Relaxed structures from a DFT study of SiH3 adsorbed on Si-terminated CoSi2(111) precovered with 9.0 Cl per nm²

They can include metastable forms and reference structures, such as a clean host or a free molecule. Learned potentials proposed many of the starting structures, and made any amorphous part.

A slab (Cl10Co36H3Si73), relaxed in rev-vdW-DF2 with the first 54 atoms held:
122
Lattice="11.3475 0 0 -5.6737 9.8272 0 0 0 27.5" pbc="T T F"
Si 0 2.184 6
Si 3.783 2.184 6
Si 7.565 2.184 6
Si -1.891 5.46 6
Si 1.891 5.46 6
Si 5.674 5.46 6
Si -3.782 8.735 6
Si 0 8.735 6
Si 3.783 8.735 6
Co 1.891 1.092 6.772
Co 5.674 1.092 6.772
Co 9.456 1.092 6.772
Co 0 4.368 6.772
Co 3.783 4.368 6.772
Co 7.565 4.368 6.772
Co -1.891 7.643 6.772
Co 1.891 7.643 6.772
Co 5.674 7.643 6.772
Si 0 0 7.544
Si 3.783 0 7.544
Si 7.565 0 7.544
Si -1.891 3.276 7.544
Si 1.891 3.276 7.544
Si 5.674 3.276 7.544
Si -3.783 6.552 7.544
Si 0 6.552 7.544
Si 3.783 6.552 7.544
Si 1.891 1.092 9.088
Si 5.674 1.092 9.088
Si 9.456 1.092 9.088
Si 0 4.368 9.088
Si 3.783 4.368 9.088
Si 7.565 4.368 9.088
Si -1.891 7.643 9.088
Si 1.891 7.643 9.088
Si 5.674 7.643 9.088
Co 0 0 9.861
Co 3.783 0 9.861
Co 7.565 0 9.861
Co -1.891 3.276 9.861
Co 1.891 3.276 9.861
Co 5.674 3.276 9.861
Co -3.783 6.552 9.861
Co 0 6.552 9.861
Co 3.783 6.552 9.861
Si 0 2.184 10.633
Si 3.783 2.184 10.633
Si 7.565 2.184 10.633
Si -1.891 5.46 10.633
Si 1.891 5.46 10.633
Si 5.674 5.46 10.633
Si -3.782 8.735 10.633
Si 0 8.735 10.633
Si 3.783 8.735 10.633
Si 7.564 0.009 12.183
Si -1.88 3.275 12.183
Si 1.879 3.266 12.166
Si 5.687 3.268 12.166
Si -3.76 6.543 12.17
Si 0.004 6.57 12.171
Si 3.788 6.566 12.165
Si -1.907 9.814 12.171
Si 5.671 9.817 12.184
Co 3.78 2.163 12.946
Co 1.885 5.471 12.948
Co 5.697 5.465 12.945
Co -0.003 2.167 12.975
Co 7.581 2.188 12.977
Co -1.86 5.461 12.96
Co -3.793 8.709 12.961
Co 3.773 8.746 12.976
Co -0.012 8.758 12.96
Si 3.787 4.366 13.559
Si 1.895 1.08 13.699
Si 5.68 1.124 13.72
Si 0.024 4.345 13.72
Si 7.575 4.378 13.702
Si -1.892 7.644 13.732
Si 1.879 7.647 13.7
Si 5.643 7.635 13.721
Si 9.456 1.093 13.767
Si 3.756 2.188 15.234
Si -1.826 5.438 15.212
Si 1.887 5.483 15.238
Si 5.68 5.453 15.233
Si -3.853 8.693 15.212
Si -0.022 8.82 15.212
Si 0.036 2.154 15.261
Si 7.562 2.249 15.262
Si 3.719 8.719 15.262
Co 3.775 4.376 15.785
Co 1.898 1.03 16.014
Co 7.61 4.426 16.017
Co 1.809 7.67 16.016
Co 5.699 1.201 16.071
Co 0.06 4.291 16.071
Co 5.559 7.63 16.07
Co -1.901 7.651 16.118
Co 9.445 1.099 16.175
Si 3.785 0.011 16.519
Si -0.016 6.544 16.521
Si 7.544 6.571 16.522
Si 7.549 0.075 16.588
Si -1.841 3.253 16.59
Si 5.607 9.795 16.589
Si 2.024 3.251 16.718
Si 5.624 3.423 16.717
Si 3.67 6.455 16.718
Cl 4.749 0.797 18.235
Cl 0.183 5.317 18.237
Cl 6.38 7.011 18.238
Cl 1.233 0.354 18.253
Cl 8.525 4.187 18.256
Cl 1.553 8.584 18.252
Cl -1.905 7.648 18.412
Si 9.443 1.099 18.56
Cl 2.282 3.169 18.801
Cl 5.562 3.688 18.8
Cl 3.47 6.273 18.801
H 8.095 1.423 19.127
H -0.947 2.104 19.124
H 4.165 9.595 19.122

A slab (Cl10Co36H3Si73), relaxed in rev-vdW-DF2 with the first 54 atoms held:
122
Lattice="11.3475 0 0 -5.6737 9.8272 0 0 0 27.5" pbc="T T F"
Si 0 2.184 6
Si 3.783 2.184 6
Si 7.565 2.184 6
Si -1.891 5.46 6
Si 1.891 5.46 6
Si 5.674 5.46 6
Si -3.782 8.735 6
Si 0 8.735 6
Si 3.783 8.735 6
Co 1.891 1.092 6.772
Co 5.674 1.092 6.772
Co 9.456 1.092 6.772
Co 0 4.368 6.772
Co 3.783 4.368 6.772
Co 7.565 4.368 6.772
Co -1.891 7.643 6.772
Co 1.891 7.643 6.772
Co 5.674 7.643 6.772
Si 0 0 7.544
Si 3.783 0 7.544
Si 7.565 0 7.544
Si -1.891 3.276 7.544
Si 1.891 3.276 7.544
Si 5.674 3.276 7.544
Si -3.783 6.552 7.544
Si 0 6.552 7.544
Si 3.783 6.552 7.544
Si 1.891 1.092 9.088
Si 5.674 1.092 9.088
Si 9.456 1.092 9.088
Si 0 4.368 9.088
Si 3.783 4.368 9.088
Si 7.565 4.368 9.088
Si -1.891 7.643 9.088
Si 1.891 7.643 9.088
Si 5.674 7.643 9.088
Co 0 0 9.861
Co 3.783 0 9.861
Co 7.565 0 9.861
Co -1.891 3.276 9.861
Co 1.891 3.276 9.861
Co 5.674 3.276 9.861
Co -3.783 6.552 9.861
Co 0 6.552 9.861
Co 3.783 6.552 9.861
Si 0 2.184 10.633
Si 3.783 2.184 10.633
Si 7.565 2.184 10.633
Si -1.891 5.46 10.633
Si 1.891 5.46 10.633
Si 5.674 5.46 10.633
Si -3.782 8.735 10.633
Si 0 8.735 10.633
Si 3.783 8.735 10.633
Si 3.789 0.003 12.17
Si 1.899 3.276 12.171
Si 5.695 3.272 12.178
Si 9.459 3.265 12.185
Si -3.758 6.53 12.178
Si 0.006 6.544 12.175
Si 3.804 6.539 12.169
Si -5.664 9.817 12.165
Si 1.899 9.816 12.171
Co 5.693 5.452 12.945
Co 3.811 8.73 12.948
Co -0.005 2.181 12.958
Co 3.809 2.209 12.974
Co 7.566 2.15 12.958
Co -1.861 5.446 12.977
Co 1.903 5.44 12.965
Co -3.778 8.706 12.955
Co -0.013 8.745 12.976
Si 1.895 1.085 13.561
Si 1.909 7.632 13.567
Si 9.471 1.079 13.725
Si 0.03 4.357 13.749
Si 3.784 4.402 13.75
Si 7.584 4.351 13.688
Si -1.896 7.623 13.732
Si 5.667 7.637 13.735
Si 5.667 1.096 13.756
Si 7.55 2.105 15.224
Si 5.693 5.456 15.197
Si -3.825 8.731 15.236
Si 3.786 8.729 15.249
Si -0.011 2.173 15.26
Si 3.8 2.308 15.258
Si -1.807 5.446 15.271
Si 1.886 5.485 15.308
Si -0.125 8.772 15.259
Co 1.925 1.116 15.788
Co 1.795 7.724 15.786
Co 7.582 4.325 15.979
Co 9.463 1.074 16.06
Co 0.063 4.349 16.086
Co 3.803 4.531 16.112
Co -1.937 7.604 16.083
Co 5.603 7.624 16.088
Co 5.629 1.125 16.199
Si 7.556 6.493 16.481
Si 3.712 0.091 16.584
Si 9.447 3.226 16.602
Si 5.698 3.27 16.605
Si 1.796 9.774 16.606
Si 0.095 0.053 16.702
Si 1.97 3.225 16.73
Si 0.063 6.595 16.745
Si 3.552 6.75 16.796
Cl -0.615 3.699 18.237
Cl 4.744 4.221 18.245
Cl 6.485 6.932 18.247
Cl -2.208 8.564 18.229
Cl 8.717 0.534 18.255
Cl 7.808 3.925 18.252
Si 5.583 1.009 18.603
Cl 0.369 0.192 18.778
Cl 2.147 2.897 18.804
Cl 0.191 6.64 18.838
Cl 3.398 7.005 18.875
H 0.367 9.492 19.071
H 4.221 1.235 19.165
H 6.457 2.004 19.276

A slab (Cl10Co36H3Si73), relaxed in rev-vdW-DF2 with the first 54 atoms held:
122
Lattice="11.3475 0 0 -5.6737 9.8272 0 0 0 27.5" pbc="T T F"
Si 0 2.184 6
Si 3.783 2.184 6
Si 7.565 2.184 6
Si -1.891 5.46 6
Si 1.891 5.46 6
Si 5.674 5.46 6
Si -3.782 8.735 6
Si 0 8.735 6
Si 3.783 8.735 6
Co 1.891 1.092 6.772
Co 5.674 1.092 6.772
Co 9.456 1.092 6.772
Co 0 4.368 6.772
Co 3.783 4.368 6.772
Co 7.565 4.368 6.772
Co -1.891 7.643 6.772
Co 1.891 7.643 6.772
Co 5.674 7.643 6.772
Si 0 0 7.544
Si 3.783 0 7.544
Si 7.565 0 7.544
Si -1.891 3.276 7.544
Si 1.891 3.276 7.544
Si 5.674 3.276 7.544
Si -3.783 6.552 7.544
Si 0 6.552 7.544
Si 3.783 6.552 7.544
Si 1.891 1.092 9.088
Si 5.674 1.092 9.088
Si 9.456 1.092 9.088
Si 0 4.368 9.088
Si 3.783 4.368 9.088
Si 7.565 4.368 9.088
Si -1.891 7.643 9.088
Si 1.891 7.643 9.088
Si 5.674 7.643 9.088
Co 0 0 9.861
Co 3.783 0 9.861
Co 7.565 0 9.861
Co -1.891 3.276 9.861
Co 1.891 3.276 9.861
Co 5.674 3.276 9.861
Co -3.783 6.552 9.861
Co 0 6.552 9.861
Co 3.783 6.552 9.861
Si 0 2.184 10.633
Si 3.783 2.184 10.633
Si 7.565 2.184 10.633
Si -1.891 5.46 10.633
Si 1.891 5.46 10.633
Si 5.674 5.46 10.633
Si -3.782 8.735 10.633
Si 0 8.735 10.633
Si 3.783 8.735 10.633
Si 5.657 3.245 12.124
Si 3.776 6.555 12.142
Si 1.893 9.782 12.141
Si 0.074 0.031 12.188
Si -1.842 3.279 12.179
Si 1.832 3.263 12.189
Si -0.033 6.505 12.191
Si -3.743 6.561 12.185
Si -1.919 9.75 12.186
Co 3.735 2.133 12.891
Co 7.52 2.141 12.943
Co 1.877 5.498 12.922
Co 0.009 8.672 12.913
Co 3.806 8.738 12.911
Co 5.632 5.413 12.958
Co -1.885 5.436 13.131
Co 0.011 2.192 13.191
Co -3.774 8.721 13.166
Si 5.623 1.035 13.502
Si 9.424 1.065 13.501
Si 3.717 4.321 13.483
Si 7.53 4.335 13.485
Si 5.638 7.611 13.525
Si 1.948 7.678 13.717
Si 1.955 1.106 13.81
Si 0.101 4.414 13.848
Si -1.82 7.669 13.835
Si 4.121 2.316 15.216
Si 7.957 2.413 15.216
Si 2.192 5.647 15.249
Si 0.241 8.858 15.219
Si 6.052 5.691 15.255
Si 3.974 8.863 15.287
Si -1.454 5.675 15.445
Si 0.44 2.431 15.509
Si -3.368 8.905 15.51
Co 9.873 1.297 15.646
Co 4.182 4.56 15.614
Co 7.953 4.606 15.625
Co 6.091 1.275 15.655
Co 5.982 7.884 15.69
Co 2.305 1.258 16.095
Co 2.106 7.826 16.056
Co 0.409 4.58 16.181
Co -1.505 7.779 16.205
Si 6.051 3.475 16.542
Si 7.978 0.352 16.638
Si -1.632 3.43 16.643
Si 4.151 6.687 16.602
Si 0.29 0.159 16.712
Si 4.319 0.223 16.746
Si 2.447 3.523 16.658
Si -3.518 6.711 16.687
Si -0.585 7.159 18.165
Cl 1.425 7.9 18.261
Cl 0.339 5.176 18.358
Cl 5.948 3.481 18.604
Cl 8.327 0.646 18.68
Cl 2.555 3.089 18.698
Cl 9.213 3.545 18.653
Cl 4.157 6.453 18.668
Cl 7.425 6.604 18.718
Cl 4.525 0.478 18.803
Si 0.394 0.188 19.088
H -0.036 1.54 19.541
H -3.869 9.749 19.482
H 5.171 8.957 19.626
Cl -1.076 7.32 20.181

A slab (Cl10Co36H3Si73), relaxed in rev-vdW-DF2 with the first 54 atoms held:
122
Lattice="11.3475 0 0 -5.6737 9.8272 0 0 0 27.5" pbc="T T F"
Si 0 2.184 6
Si 3.783 2.184 6
Si 7.565 2.184 6
Si -1.891 5.46 6
Si 1.891 5.46 6
Si 5.674 5.46 6
Si -3.782 8.735 6
Si 0 8.735 6
Si 3.783 8.735 6
Co 1.891 1.092 6.772
Co 5.674 1.092 6.772
Co 9.456 1.092 6.772
Co 0 4.368 6.772
Co 3.783 4.368 6.772
Co 7.565 4.368 6.772
Co -1.891 7.643 6.772
Co 1.891 7.643 6.772
Co 5.674 7.643 6.772
Si 0 0 7.544
Si 3.783 0 7.544
Si 7.565 0 7.544
Si -1.891 3.276 7.544
Si 1.891 3.276 7.544
Si 5.674 3.276 7.544
Si -3.783 6.552 7.544
Si 0 6.552 7.544
Si 3.783 6.552 7.544
Si 1.891 1.092 9.088
Si 5.674 1.092 9.088
Si 9.456 1.092 9.088
Si 0 4.368 9.088
Si 3.783 4.368 9.088
Si 7.565 4.368 9.088
Si -1.891 7.643 9.088
Si 1.891 7.643 9.088
Si 5.674 7.643 9.088
Co 0 0 9.861
Co 3.783 0 9.861
Co 7.565 0 9.861
Co -1.891 3.276 9.861
Co 1.891 3.276 9.861
Co 5.674 3.276 9.861
Co -3.783 6.552 9.861
Co 0 6.552 9.861
Co 3.783 6.552 9.861
Si 0 2.184 10.633
Si 3.783 2.184 10.633
Si 7.565 2.184 10.633
Si -1.891 5.46 10.633
Si 1.891 5.46 10.633
Si 5.674 5.46 10.633
Si -3.782 8.735 10.633
Si 0 8.735 10.633
Si 3.783 8.735 10.633
Si 0.015 0.004 12.175
Si 3.771 0.013 12.178
Si 1.892 3.263 12.176
Si 5.693 3.273 12.175
Si 9.457 3.264 12.183
Si -0.005 6.549 12.171
Si 3.803 6.547 12.164
Si -3.765 6.554 12.178
Si 1.896 9.821 12.166
Co 1.897 5.441 12.944
Co 5.698 5.456 12.938
Co 0 2.178 12.97
Co 3.799 2.209 12.962
Co 7.566 2.15 12.963
Co -1.875 5.451 12.974
Co -3.785 8.736 12.979
Co -0.022 8.748 12.963
Co 3.811 8.74 12.951
Si 1.903 7.64 13.554
Si 1.895 1.096 13.697
Si 5.665 1.098 13.742
Si 9.471 1.087 13.734
Si 0.016 4.365 13.729
Si 3.788 4.407 13.718
Si 7.582 4.35 13.689
Si -1.906 7.629 13.724
Si 5.667 7.642 13.732
Si 7.555 2.113 15.229
Si 3.804 2.281 15.214
Si 5.697 5.45 15.183
Si 1.872 5.571 15.248
Si -0.123 8.763 15.235
Si -0.022 2.174 15.253
Si -1.828 5.441 15.263
Si 3.792 8.747 15.252
Si -3.838 8.76 15.264
Co 1.801 7.759 15.78
Co 1.914 1.126 16.005
Co 7.562 4.306 15.984
Co 9.476 1.094 16.09
Co 0.048 4.382 16.065
Co 3.785 4.562 16.079
Co -1.944 7.602 16.068
Co 5.599 7.607 16.08
Co 5.61 1.128 16.194
Si 1.962 3.361 16.467
Si 7.551 6.483 16.461
Si 3.754 0.03 16.575
Si 5.658 3.276 16.583
Si 1.788 9.796 16.593
Si 9.469 3.245 16.658
Si 0.063 6.618 16.728
Si 3.542 6.766 16.79
Si -5.636 9.817 16.761
Cl 8.684 0.568 18.249
Cl 2.182 2.175 18.216
Cl 6.486 6.84 18.241
Cl -2.228 8.554 18.246
Cl -0.457 3.681 18.265
Cl 7.926 3.937 18.26
Cl 4.652 4.152 18.262
Si 5.619 0.992 18.601
Cl 0.191 6.666 18.822
Cl 3.394 7.005 18.873
Cl -5.474 9.798 18.87
H 0.439 9.481 19.051
H 4.29 1.174 19.245
H 6.486 2.018 19.236

A slab (Cl10Co36H3Si73), relaxed in rev-vdW-DF2 with the first 54 atoms held:
122
Lattice="11.3475 0 0 -5.6737 9.8272 0 0 0 27.5" pbc="T T F"
Si 0 2.184 6
Si 3.783 2.184 6
Si 7.565 2.184 6
Si -1.891 5.46 6
Si 1.891 5.46 6
Si 5.674 5.46 6
Si -3.782 8.735 6
Si 0 8.735 6
Si 3.783 8.735 6
Co 1.891 1.092 6.772
Co 5.674 1.092 6.772
Co 9.456 1.092 6.772
Co 0 4.368 6.772
Co 3.783 4.368 6.772
Co 7.565 4.368 6.772
Co -1.891 7.643 6.772
Co 1.891 7.643 6.772
Co 5.674 7.643 6.772
Si 0 0 7.544
Si 3.783 0 7.544
Si 7.565 0 7.544
Si -1.891 3.276 7.544
Si 1.891 3.276 7.544
Si 5.674 3.276 7.544
Si -3.783 6.552 7.544
Si 0 6.552 7.544
Si 3.783 6.552 7.544
Si 1.891 1.092 9.088
Si 5.674 1.092 9.088
Si 9.456 1.092 9.088
Si 0 4.368 9.088
Si 3.783 4.368 9.088
Si 7.565 4.368 9.088
Si -1.891 7.643 9.088
Si 1.891 7.643 9.088
Si 5.674 7.643 9.088
Co 0 0 9.861
Co 3.783 0 9.861
Co 7.565 0 9.861
Co -1.891 3.276 9.861
Co 1.891 3.276 9.861
Co 5.674 3.276 9.861
Co -3.783 6.552 9.861
Co 0 6.552 9.861
Co 3.783 6.552 9.861
Si 0 2.184 10.633
Si 3.783 2.184 10.633
Si 7.565 2.184 10.633
Si -1.891 5.46 10.633
Si 1.891 5.46 10.633
Si 5.674 5.46 10.633
Si -3.782 8.735 10.633
Si 0 8.735 10.633
Si 3.783 8.735 10.633
Si 0.002 0.012 12.165
Si 3.786 0.021 12.171
Si 1.897 3.281 12.184
Si 5.693 3.259 12.171
Si 9.461 3.266 12.184
Si -3.771 6.544 12.164
Si -0.007 6.548 12.183
Si 3.774 6.54 12.164
Si 1.876 9.812 12.172
Co 5.68 5.434 12.944
Co -3.764 8.748 12.945
Co 3.769 8.735 12.949
Co 0.01 2.185 12.974
Co 3.803 2.205 12.964
Co 7.577 2.151 12.962
Co -1.893 5.448 12.974
Co 1.886 5.464 12.974
Co -0.027 8.737 12.963
Si 5.678 7.639 13.551
Si 1.908 1.092 13.699
Si 5.673 1.091 13.74
Si 9.482 1.08 13.727
Si 7.556 4.349 13.7
Si -0.001 4.366 13.739
Si 3.778 4.394 13.728
Si -1.915 7.626 13.726
Si 1.881 7.657 13.701
Si 7.594 2.124 15.221
Si 3.805 2.254 15.222
Si 5.68 5.448 15.236
Si -0.086 8.738 15.221
Si 3.751 8.733 15.242
Si -3.791 8.759 15.237
Si 0.041 2.145 15.251
Si -1.969 5.441 15.251
Si 1.894 5.531 15.252
Co 5.661 7.646 15.768
Co 1.955 1.102 16.016
Co 7.52 4.301 16.018
Co 1.836 7.713 16.019
Co 9.546 1.068 16.085
Co -0.012 4.373 16.074
Co 3.748 4.476 16.085
Co -1.981 7.575 16.083
Co 5.662 1.096 16.193
Si -1.867 3.232 16.53
Si 1.905 3.337 16.529
Si -0.073 6.551 16.522
Si 3.798 0.011 16.578
Si 7.534 0.027 16.582
Si 5.651 3.252 16.579
Si 7.4 6.526 16.716
Si 3.819 6.704 16.72
Si -5.584 9.714 16.719
Cl 2.071 2.074 18.225
Cl 8.306 3.722 18.228
Cl 0.931 7.312 18.227
Cl 8.759 0.5 18.267
Cl 4.634 4.08 18.267
Cl -2.08 8.539 18.262
Cl -0.014 4.356 18.386
Si 5.661 1.096 18.608
Cl 7.118 6.437 18.798
Cl 3.877 6.991 18.801
Cl -5.367 9.519 18.8
H 4.312 1.302 19.2
H 6.517 2.16 19.196
H 0.484 9.648 19.192

A slab (Cl10Co36Si72), relaxed in rev-vdW-DF2 with the first 54 atoms held:
118
Lattice="11.3475 0 0 -5.6737 9.8272 0 0 0 27.5" pbc="T T F"
Si 0 2.184 6
Si 3.783 2.184 6
Si 7.565 2.184 6
Si -1.891 5.46 6
Si 1.891 5.46 6
Si 5.674 5.46 6
Si -3.782 8.735 6
Si 0 8.735 6
Si 3.783 8.735 6
Co 1.891 1.092 6.772
Co 5.674 1.092 6.772
Co 9.456 1.092 6.772
Co 0 4.368 6.772
Co 3.783 4.368 6.772
Co 7.565 4.368 6.772
Co -1.891 7.643 6.772
Co 1.891 7.643 6.772
Co 5.674 7.643 6.772
Si 0 0 7.544
Si 3.783 0 7.544
Si 7.565 0 7.544
Si -1.891 3.276 7.544
Si 1.891 3.276 7.544
Si 5.674 3.276 7.544
Si -3.783 6.552 7.544
Si 0 6.552 7.544
Si 3.783 6.552 7.544
Si 1.891 1.092 9.088
Si 5.674 1.092 9.088
Si 9.456 1.092 9.088
Si 0 4.368 9.088
Si 3.783 4.368 9.088
Si 7.565 4.368 9.088
Si -1.891 7.643 9.088
Si 1.891 7.643 9.088
Si 5.674 7.643 9.088
Co 0 0 9.861
Co 3.783 0 9.861
Co 7.565 0 9.861
Co -1.891 3.276 9.861
Co 1.891 3.276 9.861
Co 5.674 3.276 9.861
Co -3.783 6.552 9.861
Co 0 6.552 9.861
Co 3.783 6.552 9.861
Si 0 2.184 10.633
Si 3.783 2.184 10.633
Si 7.565 2.184 10.633
Si -1.891 5.46 10.633
Si 1.891 5.46 10.633
Si 5.674 5.46 10.633
Si -3.782 8.735 10.633
Si 0 8.735 10.633
Si 3.783 8.735 10.633
Si -1.87 3.284 12.165
Si 1.904 3.284 12.164
Si 5.682 3.279 12.153
Si -3.748 6.555 12.173
Si 0.021 6.556 12.185
Si 3.786 6.552 12.169
Si -5.656 9.796 12.172
Si -1.88 9.798 12.177
Si 1.89 9.796 12.173
Co 3.809 2.177 12.931
Co 7.554 2.173 12.933
Co 5.685 5.481 12.935
Co 0.015 2.186 12.963
Co -1.848 5.464 12.986
Co 1.895 5.466 12.982
Co -3.775 8.704 13.017
Co 0.002 8.731 12.993
Co 3.793 8.716 12.994
Si 1.91 1.1 13.579
Si 9.453 1.094 13.553
Si 3.799 4.367 13.608
Si 7.568 4.37 13.574
Si 5.682 1.098 13.726
Si 1.892 7.638 13.743
Si 0.029 4.344 13.756
Si -1.873 7.634 13.786
Si 5.66 7.628 13.764
Si 3.768 2.135 15.218
Si 7.541 2.22 15.237
Si 5.671 5.429 15.235
Si 0.022 2.18 15.306
Si -1.784 5.429 15.274
Si 1.906 5.449 15.287
Si -3.83 8.605 15.303
Si 3.809 8.669 15.31
Si -0.012 8.783 15.271
Co 1.875 0.972 15.814
Co 9.45 1.073 15.772
Co 7.636 4.389 15.811
Co 3.789 4.299 15.853
Co 5.683 1.153 16.076
Co 0.061 4.297 16.108
Co 5.613 7.566 16.134
Co 1.865 7.652 16.064
Co -1.864 7.619 16.17
Si 7.61 0.084 16.527
Si 3.707 0.005 16.583
Si 7.599 6.44 16.601
Si 0.036 6.538 16.625
Si 11.294 0.018 16.685
Si 1.97 3.102 16.698
Si 9.422 3.195 16.663
Si 5.751 3.388 16.689
Si 3.707 6.42 16.732
Cl 4.793 0.788 18.243
Cl 0.165 5.245 18.301
Cl 6.446 6.994 18.294
Cl 1.937 8.833 18.353
Cl -1.847 7.649 18.467
Cl 9.183 2.978 18.725
Cl 11.182 0.212 18.758
Cl 2.167 2.826 18.76
Cl 5.861 3.673 18.755
Cl 3.464 6.074 18.782
